Simulation summary

VFe4Ni3 in Immm by r²SCAN => electric field gradient Vzz at V 0.07 ×10²¹ V/m², EFG asymmetry parameter η at the V site 0.37, magnitude of e²qQ/h at the V site 0.094 MHz, maximum vanadium nuclear quadrupole resonance (NQR) frequency 0.020 MHz
A15 V3Rh by r²SCAN => spectral reflectance R(λ) at 450 nm 62 %, spectral reflectance R(λ) at 550 nm 66 %, spectral reflectance R(λ) at 633 nm 71 %, spectral reflectance R(λ) at 650 nm 71 %
TiGeF6 in Fm-3m by r2SCAN+U => me* 21.00 m₀
SrPdSn in P-62m by r²SCAN => plasma frequency ωp 3.83 eV, vF,rms 5.97 ×10⁵ m/s, ρ0 × λ 21.4 ×10⁻¹⁶ Ω m², lowest free-carrier plasma energy 3.42 eV, highest plasma frequency ωp in any direction 4.02 eV, product of bulk resistivity and mean free path (ρ0λ) along the optimal axis 20.6 ×10⁻¹⁶ Ω m²
C6H5K2NaO7 in P-1 by r2SCAN+rVV10 => bulk modulus B 31 GPa
lammerite-β (Cu3(AsO4)2) in P21/c by r²SCAN => E_form -1.07 eV/atom
BaSr2Fe2O6 in I4/mmm by r2SCAN+U => separation of the two highest valence bands in the VBM spin channel 0.00 eV
Y2Pd3CuAl4 in P-4m2 by r²SCAN => shortest Pd–Al bond length 2.44 Å, shortest Cu–Al bond length 2.46 Å, shortest Y–Al bond length 3.24 Å